r²SCAN+rVV10 predicts that the reaction HfCp2Cl2 → C10H9Cl2Hf* + H* (by C-H scission; HfCp2Cl2 = dichlorobis(cyclopentadienyl)hafnium) on bare (0001) face of ruthenium (surface cell area 1.01 nm²) (remark: other bonds change too) has a Bader charge of the reacting Ru atom at the transition state of 0.10 e, a Bader charge of the reacting C atom at the transition state of -0.35 e and a Bader charge of the reacting H atom at the transition state of -0.03 e. r²SCAN on r²SCAN+rVV10 geometries gives a surface Ti atom (bonded to 5 N, and to 2 C of the adsorbate; 0.1 Å below the adsorbate-free surface's top heavy atom) beside intact adsorbed C2H4 on bare TiN(100) surface (adsorbate coverage of 0.86 per nm²) a Bader charge of Ti (ground state) of 1.81 e and a Bader charge of Ti (with the core hole, counting its charge) of 1.44 e. LAK on r²SCAN geometries predicts that an In atom (bonded to 5 O; 3.23 Å from the defect) at an O vacancy holding two H (charge +2; as one H on metal and a hydroxyl; the missing O was bonded to 2 In and 1 Zn; nearest metals Zn at 1.9 Å, In at 2.0 Å, In at 2.3 Å, In at 3.2 Å and In at 3.4 Å) in amorphous In-Zn-O with In:Zn = 1:1 (remark: such values missed their lab check, which had only other elements; a learned potential made the glass; the sign means little, as η is near 1) has a quadrupole coupling C_Q of ¹¹⁵In of 253 MHz. transition-state theory on RPBE//r²SCAN+rVV10 gives the etch step (*O)3SiF + CH3F(g) → (*O)2SiF2 + *OCH3 (CH3F breaking the Si-O back bond) on amorphous SiO2 with 4.1 OH per nm² (at the Si that starts bonded to F at 1.58, O at 1.60, O at 1.61 and O at 1.63 Å, whose 1.63 Å bond breaks, 1.45 nm² cell) (remark: r2SCAN+rVV10 missed its lab check on barriers; one patch of a glass that a learned potential made; one site of one small amorphous model; the reference surface relaxed to a lower form; the surface is metastable, as it has a lower form) a log10 of the rate of crossing the barrier in s⁻¹ (from the gas at 1 Torr, per free site, 25 °C) of -45.0, a log10 of the rate of crossing the barrier in s⁻¹ (from the gas at 1 Torr, per free site, 250 °C) of -24.7 and a log10 of the rate of crossing the barrier in s⁻¹ (from the gas at 1 Torr, per free site, 600 °C) of -13.7. rev-vdW-DF2 gives the N(CH$_{3}$)$_{2}$* adlayer on Sc–Si-terminated ScSi(010) (axis lengths c < a < b) (supercell area of 1.16 nm²) (remark: the program warned about an electronic state) a work function (4.3 per nm²) of 3.31 eV, a mean Bader charge per adsorbate (4.3 per nm²) of -0.66 e, a work function (6.0 per nm²) of 3.33 eV and a mean Bader charge per adsorbate (6.0 per nm²) of -0.65 e. harmonic transition-state theory on RPBE//rev-vdW-DF2 gives the reaction Si2H6* → 2 SiH3* on Si-terminated CoSi2(111) precovered with 3.6 CO per nm² (1.12 nm² cell) a log10 of the backward rate constant in s⁻¹ (300 °C, per site at unit coverages) of -4.0 and a log10 of the reaction probability per collision from the gas (300 °C, if the layer doesn't block it) of -19.1. r²SCAN+rVV10 gives ZrO$_{2}$:Gd,Ga (P21/c monoclinic), Gd on 6.25% and Ga on 6.25% of cation sites, compensating vacancies on 3.12% of O sites (fully relaxed, single Zr$_{28}$Gd$_{2}$Ga$_{2}$O$_{62}$ SQS) a density of 5.900 g/cm³ and an effective polar phonon frequency of 328 cm-1. r²SCAN gives InPtLu in #189 (r²SCAN geometry) a mean Fermi velocity of 5.23 ×10⁵ m/s. ωB97M-V//ωB97X-D3(BJ) predicts that the unimolecular decomposition of isolated SnH$_{2}$Cl⁺ to H and a rearranged SnHCl⁺ ion (remark: not checked against measurements) has a dissociation energy at 0 K of 2.26 eV. r²SCAN+rVV10 gives Sc-substituted wurtzite AlN (16.7% cation-site substitution) ((0001)-oriented film at -2% biaxial strain, single Al$_{40}$Sc$_{8}$N$_{48}$ special quasirandom structure) (remark: not checked against measurements) a longitudinal sound speed along c at open circuit of 10.35 km/s. r²SCAN with semicore states predicts that an In atom (bonded to 5 O at 2.02 to 2.27 Å) in In-Ga-Zn oxide (amorphous, 2:1:2 metal atomic ratio) (quenched structure 3, no defects) (remark: such values missed their lab check, which had only other elements; a learned potential made the glass; the sign means little, as η is near 1) has a quadrupole coupling C_Q of ¹¹⁵In of -213 MHz. r²SCAN+rVV10 predicts that polar Pca2₁ Hf$_{0.5}$Zr$_{0.5}$O$_{2}$ containing Mg on 3.12% of cation sites together with compensating O-site vacancies on 1.56% of O sites (uniform switching through the tetragonal structure, (001) film, ε$_{biax}$ = 0%, one quasirandom Zr$_{16}$Hf$_{15}$MgO$_{63}$ cell) has a volume per cation site (at the transition state) of 33.52 Å³ and a computed band gap (at the transition state) of 4.46 eV. rev-vdW-DF2 gives the band of the umbrella of SnH3 bonded to Si (one mode per cell) at the reacting site after the step SnH4(g) → SnH3* + H* (at an adatom and the nearest rest atom (bare Si and bare Si)) on clean Si(111)-2×2 with adatoms (1.5 nm² surface cell) (remark: not checked against measurements; the product may have lower forms) an infrared intensity (per cell, field normal to the surface) of 95 km/mol. DFT-LDA gives Zr-substituted polar orthorhombic HfO$_{2}$ (25% of cation sites) with plane-by-plane dopant filling of adjacent cation planes normal to the Pca2_1 c axis (σ = 0, Hf$_{24}$Zr$_{8}$O$_{64}$ supercell) a computed band gap (counting any defect levels) of 4.07 eV. RPBE//rev-vdW-DF2 predicts that the CH$_{3}$CH$_{2}$CH/TiSi$_{2}$(021) adsorption system (C49 phase, Si outermost layer, axes ordered a < c < b) (remark: the same calculation in rev-vdW-DF2 missed its lab check) has a formation energy (against CH4(g) and H2(g)) of 2.76 eV. TASK gives a Si vacancy near the interface of SiO2 on 4H-SiC(11-20) (at a depth of 5.3 Å in the 4H-SiC from interface 2, site bound to 4 C) (remark: one site in one model; the defect moves or rebonds away from this site; the same calculation in HSE06 missed its lab check) a transition level above valence band of 4H-SiC (+2/+1) of 1.06 eV, a transition level above valence band of 4H-SiC (+1/0) of 1.61 eV and a transition level above valence band of 4H-SiC (0/-1) of 1.00 eV. B2GP-PLYP-D3(BJ)//ωB97X-D3(BJ) gives the Cl⁻ + GaClBr⁺ ion-pair channel of gas-phase GaCl$_{2}$Br under electron impact (remark: not checked against measurements) a thermochemical threshold energy at 0 K of 8.48 eV. r²SCAN+rVV10//rev-vdW-DF2 gives Cl-precovered Mo(110) (5.3 Cl per nm²) with adsorbed MoO$_{2}$Cl$_{2}$ (supercell area of 1.12 nm²) (remark: the same calculation in rev-vdW-DF2 missed its lab check on clean surfaces; the layer rearranges into a higher form than its reference, and a lower one may exist; an adsorbed state may be short-lived; it may split as it lands) an adsorption energy (negative if bound) of -4.14 eV and a change in adsorption energy from the clean surface (positive if weaker) of 1.43 eV. CCSD(T)//ωB97X-D3(BJ) gives gaseous GaCl2(OH2) (name: aquadichlorogallium) (remark: not checked against measurements) a vertical ionization energy of 8.55 eV, an adiabatic ionization energy of 6.93 eV, a vertical electron affinity of 1.84 eV, an adiabatic electron affinity (the anion is in loosely held pieces) of 2.99 eV and an anion vertical detachment energy (the anion is in loosely held pieces) of 4.23 eV. HSE gives 1T-SnS$_{2}$ (monolayer, free-standing), defect: F adatom (remark: the same atoms are lower as another defect; not checked against measurements) a formation energy when neutral (from F2 gas) of -0.51 eV. r²SCAN ΔSCF predicts that O on N's site next to O on N's site in Si2N2O in Cmc21 (charge -2, atom: O with 2 Si at 1.63 to 1.74 Å, part of the defect) (remark: such values missed their lab check) has a core-level O 1s binding-energy shift (relative to the perfect crystal) of -2.83 eV, an initial-state part of the O 1s shift (relative to the perfect crystal) of -2.43 eV and a final-state (screening) part of the O 1s shift (relative to the perfect crystal) of -0.40 eV. r²SCAN+rVV10 with PBEsol's Born charges and ε∞ predicts that rutile TiO2 ((110) film strained 25% of the way to the lattice of RhO2, space group Ima2, the ideal rutile cell's axes a ≤ b, single domain at 0 K and fixed strain) (remark: this method missed its lab check; its symmetry isn't settled; undoped rutile TiO2 comes out much too soft) has a mean static permittivity of 510, a static permittivity normal to the film of 387, a static permittivity along a of 331, a static permittivity along b of 331 and a static permittivity along c of 860. ωB97X-D3(BJ) gives gaseous Fe(O2CH) (name: (formato)iron) (remark: a ground state's spin is unsure) a shortest Fe-O distance (center to ligand) of 2.095 Å, a longest Fe-O distance (center to ligand) of 2.100 Å and a O-Fe-O angle of 63 degrees. transition-state theory on rev-vdW-DF2//r²SCAN+rVV10 gives the reaction SiMe2(nOct)(NMe2) → SiC11H26N* + CH3* (SiMe2(nOct)(NMe2) = (dimethylamino)dimethyl(octyl)silane) on bare (110) face of tungsten (A = 1.48 nm², P = 10 Pa) (remark: this method missed its lab check on sticking probabilities; crowded by its periodic images; with estimated vibrations) a log10 of the net rate per site in s⁻¹, ignoring competing reactions (150 °C) of 4.0, a log10 of the net rate per site in s⁻¹, ignoring competing reactions (250 °C) of 4.2, a log10 of the net rate per site in s⁻¹, ignoring competing reactions (350 °C) of 4.1 and a log10 of the net rate per site in s⁻¹, ignoring competing reactions (450 °C) of 2.6.